HSE06+rVV10 on r2SCAN+rVV10 geometries run on one ruthenium atom on an unsupported 1H-phase MoS2 monolayer with one sulfur vacancy on the upper side, at the site where it settles coming from above, 80 atoms per repeat unit of the sheet finished: E_HOMO vs. vacuum level on the side with the atom = -5.97 eV, E_LUMO vs. vacuum level on the side with the atom = -4.16 eV
ωB97M-V//PBE0-D3(BJ) run on gas-phase reaction Al(SiH3)3 → Al(SiH3)2 + SiH3 (remark: not checked against measurements) finished: bond-breaking enthalpy at 298 K = 283.6 kJ/mol, ΔrG (298 K, 1 bar) = 243 kJ/mol, ΔrG (500 K, 1 bar) = 214 kJ/mol, ΔrG (700 K, 1 bar) = 185 kJ/mol
transition-state theory on rev-vdW-DF2//r2SCAN+rVV10 run on clean (100) facet of MgO, etch step CH2F2(g) → CH2F (on 1 Mg and 1 O) + F (on 1 Mg) (CH2F2 breaking its C-F bond), cell area 1.41 nm² (remark: not checked against measurements) finished: log10 of the reaction rate per free site in s⁻¹ from the gas phase at 1 Torr and 25 °C = -29.3, log10 of the reaction rate per free site in s⁻¹ from the gas phase at 1 Torr and 250 °C = -15.9, log10 of the reaction rate per free site in s⁻¹ from the gas phase at 1 Torr and 600 °C = -8.6, common logarithm of the rate coefficient in s⁻¹ for crossing the barrier from the adsorbed state at 25 °C = -23.0, common logarithm of the rate coefficient in s⁻¹ for crossing the barrier from the adsorbed state at 250 °C = -7.9, common logarithm of the rate coefficient in s⁻¹ for crossing the barrier from the adsorbed state at 600 °C = 0.2
r2SCAN + Kubo-Greenwood on PBEsol geometries run on ZrSi2 (zirconium disilicide) in #63, randomly distributed O interstitials, defect-to-lattice-site ratio 11.8:100, frozen ions, orientationally averaged (remark: not checked against measurements) finished: residual resistivity ρ0 = 162 μΩ·cm, specific residual resistivity of the defects ρ0/c = 14 μΩ cm per % of sites
r2SCAN + a Boltzmann size-effect model run on CuNiSb2 in #164, grain-boundary-free, perfectly rough surfaces (p = 0), orientationally averaged (remark: not checked against measurements; its bulk resistivity comes from a calculation that missed its lab check) finished: line resistivity at 295 K (5 nm CD, aspect ratio 1) = 34.2 μΩ·cm, line resistivity at 295 K (10 nm CD, aspect ratio 1) = 21.9 μΩ·cm, line resistivity at 295 K (20 nm CD, aspect ratio 1) = 15.6 μΩ·cm, line resistivity at 295 K (50 nm CD, aspect ratio 1) = 11.9 μΩ·cm
hybrid DFT (HSE06) run on amorphous InGaZnO4 (quenching rate = 270 K/ps) with one O atom replaced by N, fourfold O site in the pristine host, with Ga at 1.84 Å, Zn at 2.05 and 2.18 Å, and In at 2.14 Å (remark: a learned potential made the glass; not checked against measurements, and a related check on crystals missed; a single hole may be bound too weakly; one site in one model) finished: Ec − ε(1+/0) = 1.35 eV, Ec − ε(0/1-) = 1.14 eV, ε(1+/0) − Ev = 1.02 eV, ε(0/1-) − Ev = 1.23 eV
r2SCAN+rVV10 on rescaled rev-vdW-DF2 geometries run on substitutional Ru on one Si site 4.5 Å below the Si-terminated IrSi(011) surface, axes chosen so that b < a < c (remark: the same calculation in rev-vdW-DF2 missed its lab check on pure metals; a whole plane shifted sideways, so it may depend on the slab's size) finished: energy to replace one silicon atom with ruthenium using the elemental solids as reservoirs = 3.30 eV
DFT (r2SCAN) run on W (tungsten) in #229, freestanding 1.75-nm-thick (100)-oriented thin film, 11-atomic-layer-thick film finished: relaxed interlayer distance between layers 1 and 2 from the top = 1.395 Å, relaxed interlayer distance between layers 2 and 3 from the top = 1.634 Å, relaxed interlayer distance between layers 3 and 4 from the top = 1.561 Å
DFT (r2SCAN) run on N dangling bond (backed by two Si) with added H near the interface of SiO2 on Si3N4, in the amorphous Si3N4, 0.4 Å away from interface 1 (remark: one site in one model; a lower structure may be missing; not checked against measurements) finished: passivation reaction energy referenced to H2 molecules, with the Fermi level at mid-gap of amorphous Si3N4 (negative = exothermic) = -1.07 eV
ωB97M-V//r2SCAN+rVV10 run on a-SiO2 with a surface OH coverage of 4.1 per nm², reaction [C4H9O3P]H* + HfCl4 → [C4H9O3P]HfCl3* + HCl at a full inhibitor layer of butylphosphonic acid (bound by BuPO3H2 + OH* → PC4H10O3* + H2O; 3.4 per nm²), less one molecule per cell,, surface cell area 1.45 nm² (remark: not checked against measurements; from a constrained structure, not a true saddle; one patch of a glass that a learned potential made; the constraint may raise the top; the products lie above the transition state; the slab has a lower form) finished: transition-state level, with the zero of energy at the separated reactants = -1.92 eV
rev-vdW-DF2//r2SCAN+rVV10 run on a-Al2O3 surface, F surface density 7.2 nm⁻², reaction Al(CH3)* + F* + Al(CH3)3(g) → Al(CH3)2* + AlF(CH3)2(g) at a top Al atom (originally bonded to 2 O and 2 F), 1.11 nm² supercell (remark: not checked against measurements; a state may be metastable; one patch of a glass that a learned potential made; the surface is metastable, as it has a lower form) finished: energy of reaction for ligand uptake = 0.18 eV
rev-vdW-DF2 run on SiMe3(NHSiMe3) adsorbed on bare cubic TaN(100), distorted, molecular adsorbate, areal density 0.65 nm⁻² (remark: the same calculation in r2SCAN+rVV10 missed its lab check; the thin slab distorts; the surface is metastable, as it has a lower form; at best metastable, as a reacted form is lower in r2SCAN+rVV10) finished: electronic adsorption energy ΔE_ads, exothermic negative = -0.93 eV